DFT results

When V6O7F5 (space group C2, #5) is calculated with r2SCAN meta-GGA, the net magnetic moment μ is 0.6 μB per atom.
We ran r2SCAN+D3(BJ) on yellow InI3 (ε_biax = +3% in the (001) plane) and found that its energy relative to the unstrained structure is 2.262 meV per atom and its mean in-plane stress σ_∥ (positive = tensile) is 0.258 GPa.